According to r²SCAN+U, iron(III) phosphate-II has a net spin moment of 0.0 μB per atom.
At the HSE06 level, AlYSe3 [P2_1/c, #14] shows a formation energy of -1.5 eV atom⁻¹.